Computed values

* (-111) facet of monoclinic HfO2 bearing 2.3 terminal and 2.3 bridging hydroxyl (OH) groups per square nanometer, reaction OH* + BuSH → SBu* + H2O (BuSH = butanethiol), 1.31 nm² surface unit cell: r2SCAN+rVV10 (remark: this method missed its lab check on barriers; a lower path may exist) activation barrier from the adsorbed state 0.33 eV, ΔE‡ relative to the separated reactants -0.92 eV
* disordered RuO2 on Ru(0001) with an OH density of 3.8 nm⁻² (ruthenium native-oxide model), dichlorobis(cyclopentadienyl)hafnium adsorbed, 1.57 nm² surface unit cell: r2SCAN+rVV10 (remark: not checked against measurements; includes a rearrangement of the surface; one patch of a glass that a learned potential made) molecular ΔE_ads (negative for binding) -1.53 eV
* bare tungsten(110), reaction [C2H3O2]* + MoO2(acac)2 → acac* + [C2H3O2]MoO2(acac)* (MoO2(acac)2 = bis(acetylacetonato)dioxomolybdenum) at a full inhibitor layer of acetic acid (bound by AcOH → C2H3O2* + ½ H2; 7.4 per nm²), less one molecule per cell,, at a gas pressure of 10 Pa, in a 1.48 nm² simulation cell: transition-state theory on rev-vdW-DF2//r2SCAN+rVV10 (remark: not checked against measurements; from a constrained structure, not a true saddle; its electronic state is in doubt; with estimated vibrations) log10[k(250 °C)/s⁻¹] for the adsorbed precursor state reacting -54.5
* Si(110), with one H on each top Si atom, reaction Si-H* + GeCl4 → Si-GeCl3* + HCl, 1.25 nm² cell, gas at 10 Pa: transition-state theory on rev-vdW-DF2//r2SCAN+rVV10 (remark: this method missed its lab check on sticking probabilities; with estimated vibrations) common logarithm of the net per-site reaction rate in s⁻¹ at 150 °C, competition from other reactions ignored -22.4, common logarithm of the net per-site reaction rate in s⁻¹ at 250 °C, competition from other reactions ignored -18.1, common logarithm of the net per-site reaction rate in s⁻¹ at 350 °C, competition from other reactions ignored -15.1, common logarithm of the net per-site reaction rate in s⁻¹ at 450 °C, competition from other reactions ignored -13.0
* amorphous SiO2 with 4.1 OH per nm², reaction [C2H3O2]* + RuCpEt(CO)2 → [C2H3O2]Ru(C5H5)Et(CO)* + CO (RuCpEt(CO)2 = dicarbonyl(cyclopentadienyl)(ethyl)ruthenium) at a full inhibitor layer of acetic acid (bound by AcOH + OH* → C2H3O2* + H2O; 3.4 per nm²), less one molecule per cell,, 1.45 nm² cell, gas at 10 Pa: transition-state theory on rev-vdW-DF2//r2SCAN+rVV10 (remark: not checked against measurements; an unconfirmed saddle; one patch of a glass that a learned potential made; the slab has a lower form; with estimated vibrations) log10[k(250 °C)/s⁻¹] for the adsorbed precursor state reacting -9.8
* bare platinum(111), reaction [C4H9O3P]H* + HfCl4 → [C4H9O3P]HfCl3* + HCl at a full inhibitor layer of butylphosphonic acid (bound by BuPO3H2 → PC4H10O3* + ½ H2; 4.8 per nm²), at a gas pressure of 10 Pa, in a 1.67 nm² simulation cell: transition-state theory on optB88-vdW//r2SCAN+rVV10 (remark: not checked against measurements; from a constrained structure, not a true saddle; with estimated vibrations) Arrhenius activation energy of the surface reaction starting from the adsorbed state at 250 °C 0.72 eV, log10[k(250 °C)/s⁻¹] for the adsorbed precursor state reacting 6.2, log10 of the reactive sticking probability at 250 °C -2.4
* bare ruthenium(0001), reaction Ru(tmm)(CO)3 → Ru(tmm)(CO)2* + CO* (Ru(tmm)(CO)3 = tricarbonyl(trimethylenemethane)ruthenium) at a full inhibitor layer of CF3C2H4SH (bound by CF3C2H4SH → C3H4SF3* + ½ H2; 5.7 per nm²), less one molecule per cell,, 1.57 nm² surface unit cell: optB88-vdW//r2SCAN+rVV10 (remark: not checked against measurements; the inhibitors move aside, over an unknown barrier; the reference layer relaxed to a lower form) E(adsorbed products) − E(separated reactants) -0.51 eV
* bare NiAl(110) slab, reaction [C4H9S]* + HfCl4 → Cl* + [C4H9S]HfCl3 at a full inhibitor layer of butanethiol (bound by BuSH → C4H9S* + ½ H2; 6.5 per nm²), less one molecule per cell,, 0.92 nm² surface unit cell: r2SCAN+rVV10 (remark: not checked against measurements; a structure isn't fully relaxed; the reference layer relaxed to a lower form; the top may be a constrained point on the way into the layer) ΔE‡ relative to the separated reactants 3.03 eV
* bare Cu(111), tris(dimethylamino)silane adsorbed on a full inhibitor layer of aniline (bound by aniline → C6H6N* + ½ H2; 5.4 per nm²), 1.48 nm² cell, gas at 10 Pa: transition-state theory on r2SCAN+rVV10 (remark: not checked against measurements; with estimated vibrations) log10 of the equilibrium fractional coverage by the intact molecule at 250 °C, ignoring reactions -10.9
* amorphous Si3N4, surface groups: 4.3 NH2/nm² + 4.3 NH/nm², reaction N-[C6H12BO2]* + Hf(NMe2)4 → N-Hf(NMe2)3* + [C6H12BO2]NMe2 (Hf(NMe2)4 = tetrakis(dimethylamido)hafnium) at a full inhibitor layer of pinacolborane (bound by HBpin + H* → BC6H12O2* + H2; 1.7 per nm²), 1.16 nm² surface unit cell: ωB97M-V//r2SCAN+rVV10 (remark: not checked against measurements; its edge-sharing tetrahedra may be unusually reactive; one patch of a glass that a learned potential made; the slab has a lower form) ΔE‡ relative to the separated reactants 0.78 eV, activation barrier from the adsorbed state 1.77 eV, E(adsorbed products) − E(separated reactants) 0.07 eV, reaction energy from the separated reactants to the separated products -0.51 eV
* Co native oxide surface model: wurtzite CoO(0001), 5.7 OH/nm², all bridging, reaction [C6H6N]* + Ru(EtCp)2 → EtCp* + [C6H6N]Ru(EtCp) (Ru(EtCp)2 = bis(ethylcyclopentadienyl)ruthenium) at a full inhibitor layer of aniline (bound by aniline + OH* → C6H6N* + H2O; 3.6 per nm²), less one molecule per cell,, at a gas pressure of 10 Pa, in a 1.40 nm² simulation cell: transition-state theory on rev-vdW-DF2//r2SCAN+rVV10 (remark: not checked against measurements; from a constrained structure, not a true saddle; this method nearly closes the oxide's gap; with estimated vibrations) common logarithm of the net per-site reaction rate in s⁻¹ at 150 °C, competition from other reactions ignored -28.0, common logarithm of the net per-site reaction rate in s⁻¹ at 250 °C, competition from other reactions ignored -23.0, common logarithm of the net per-site reaction rate in s⁻¹ at 350 °C, competition from other reactions ignored -19.6
* amorphous WO3 with 4.1 OH per nm² (a model of tungsten's native oxide), HfCl4 adsorbed on a full inhibitor layer of trimethoxy(propyl)silane (bound by Si(nPr)(OMe)3 + H* → SiC5H13O2* + CH4O; 2.0 per nm²), 1.46 nm² cell: transition-state theory on ωB97M-V//r2SCAN+rVV10 (remark: not checked against measurements; one patch of a glass that a learned potential made; with estimated vibrations) Arrhenius desorption activation energy of the intact molecule at 250 °C 1.01 eV, log10 of the molecular desorption rate constant in s⁻¹ at 150 °C 5.6, log10 of the molecular desorption rate constant in s⁻¹ at 250 °C 7.9, log10 of the molecular desorption rate constant in s⁻¹ at 350 °C 9.5